With rev-vdW-DF2, we obtain for the surface reaction SiH₂I₂(ad) → SiH₂I(ad) + I(ad) on the Si termination of tetragonal WSi₂(112) in the presence of preadsorbed Si (14.5 atoms per nm²) (1.24 nm² cell) (remark: the barrier may be far too high, as the path may not begin at the reactant's lowest pose; the search may have missed a lower arrangement of the layer) a Si-I distance in the transition state (breaking bond) of 2.56 Å, a magnitude of the transition state's imaginary frequency (rigid slab) of 69 cm-1, a net Bader charge on the adsorbate in the transition state of -0.01 e and a zero-point correction to the forward barrier of -0.01 eV.
With rev-vdW-DF2, we obtain for the decomposition of adsorbed SiH₂I₂ to adsorbed SiH₂I and adsorbed I on silicon-terminated NiSi₂(111) with 15.6 preadsorbed silicon atoms per square nanometer (1.15 nm² cell) a Si-I distance in the transition state (breaking bond) of 2.56 Å, a magnitude of the transition state's imaginary frequency (rigid slab) of 89 cm-1, a net Bader charge on the adsorbate in the transition state of -0.14 e and a zero-point correction to the forward barrier of -0.02 eV.
With rev-vdW-DF2, we obtain for the formation of SiICH₃* and an adsorbed iodine atom from SiI₂CH₃* on silicon-terminated C49-type TiSi₂(021) (Miller indices for a < c < b) (remark: the surface itself rearranges) a Si-I distance in the transition state (breaking bond) of 3.22 Å, a magnitude of the transition state's imaginary frequency (rigid slab) of 109 cm-1, a net Bader charge on the adsorbate in the transition state of -0.57 e and a zero-point correction to the forward barrier of -0.02 eV.
With rev-vdW-DF2, we obtain for the dissociation of adsorbed SiBrI₃ into adsorbed SiBrI₂ and I on Mo/Si-terminated tetragonal MoSi₂(110) (remark: the barrier may be too low, as DFT didn't follow the whole path) a Si-I distance in the transition state (breaking bond) of 3.81 Å, a magnitude of the transition state's imaginary frequency (rigid slab) of 35 cm-1, a net Bader charge on the adsorbate in the transition state of -0.69 e and a zero-point correction to the forward barrier of 0.00 eV.